Computed values

Task: estimate the PBEsol on HSE06 geometries result for a substitutional Co impurity at the Ge site in rutile GeO2 (charge 0, spin 1/2, about D2h symmetry, nucleus: Co with 6 O at 1.87 Å, part of the defect and with the most spin) (remark: not checked against measurements).
Answer: quadrupole coupling eQVzz/h of ⁵⁹Co -113 MHz

Q: What does HSE06 hybrid DFT give for a substitutional Co impurity at the Zr site in monoclinic ZrO2 (P21/c, No. 14) (charge +1, spin 2, about C1 symmetry, nucleus: Co with 6 O at 1.73 to 2.19 Å, part of the defect and with the most spin) (remark: not checked against measurements; a lower, rearranged state exists; the ground state is unsure)?
A: The quadrupole coupling eQVzz/h of ⁵⁹Co is 144 MHz and the field-gradient asymmetry η is 0.53.

Q: What does DD-PBE0 on HSE06 geometries give for a substitutional Co impurity at the Hf site in hafnon (HfSiO4) (charge +1, spin 3, about C1 symmetry, nucleus: Co with 5 O at 1.93 to 2.13 Å, part of the defect and with the most spin) (remark: not checked against measurements; a lower, rearranged state exists; the ground state is unsure)?
A: The quadrupole coupling eQVzz/h of ⁵⁹Co is 204 MHz.

Q: What does PBEsol on HSE06 geometries give for Co on B's site in BN (F-43m) (charge +1, spin 1/2, about Cs symmetry, nucleus: Co with 4 N at 1.74 to 1.75 Å, part of the defect and with the most spin) (remark: not checked against measurements)?
A: The quadrupole coupling eQVzz/h of ⁵⁹Co is -108 MHz.